compound	symmetry	method	remark	average electron effective mass [m_0]
Ag2CdI4 (silver tetraiodocadmate)	#111	TM	-	0.25
LiZn2GaS4	#121	DFT-PBEsol	-	0.22
LiN3 (lithium azide)	#166	WC	-	1.66
Li2GaRhO4	#10	DFT-PBEsol	-	1.02
CoAsO4	#12	MGGAC	-	1.17
CdZn6S7	R3m	DFT-PBEsol	-	0.16
NaGe2H3O5	#1	DFT-r2SCAN	-	0.52
Ba2AlTaO6 (barium aluminum tantalate)	#225	TASK	-	0.98
CdZn4SeTe4	#160	DFT-r2SCAN	-	0.13
Cu2CaGeS2Te2	#42	DFT-r2SCAN	-	0.52
BaCaS2O8	#148	DFT-r2SCAN	-	0.49
ScAl4N5	I-4m2	SCAN	-	0.49
Mg2GeO4 (magnesium orthogermanate)	#121	DFT-PBEsol	-	0.39
MgSiF6	Fm-3m	DFT-HSE06	-	0.57
RbScGeBr6	#149	MS0	doubtful	7.84
Zn2Ga3InO8	#166	DFT (LDA)	-	0.22
CsTlCu2Br2Cl2	#5	DFT-PBEsol	doubtful	2.50
Rb2LuGaCl6	#148	optB88-vdW	-	0.84
P2Te2O7	C2/m	BEEF-vdW	-	0.97
Cu2CdSiTe3S	Cm	DFT-PBEsol	doubtful	0.08
RbCdInF6	P312	r²SCAN+D3(BJ)-ATM	-	0.61
Fr2MoOI5	#107	DFT-r2SCAN	not the ground state	1.25
Na3ReO4	#121	DFT-PBEsol	-	2.68
Rb3TaS2Se2	Fmm2	EV93	-	1.15